DFT results

InAu$_2$Al (space group P4/mmm) by r²SCAN+SOC → formation energy -0.19 eV atom⁻¹
TiHfB$_2$ (space group Amm2) by r2SCAN → ρ(300 K) 18.6 uOhm cm